Task: estimate the r²SCAN result for germanium (space group Fd-3m) ((111)[11-2] shear with a fixed superimposed hydrostatic pressure of 8 GPa, other stresses relaxed to their hydrostatic values, stress and strain in excess of the hydrostatic preload).
Answer: distance between the Ge-Ge neighbours that the load stretches most (at 17.5% shear strain) 2.415 Å, distance between the Ge-Ge neighbours that the load stretches most (at 21% shear strain) 2.419 Å, distance between the Ge-Ge neighbours that the load stretches most (at 24.5% shear strain) 2.424 Å and distance between the Ge-Ge neighbours that the load stretches most (at 28% shear strain) 2.430 Å